First-principles data

## ordered ZnSe0.25S0.75 (space group No. 215), Pt_Zn center, ordered alloy, at the chemical-potential limit that minimizes the defect formation energy, μ_Pt = -0.2 eV and μ_Zn = -1.07 eV referenced to the elements
r2SCAN with HSE06 band edges results
remark: an unsure finite-size correction; not checked against measurements
ΔEf(q = +3) with the Fermi energy at the VBM: 1.99 eV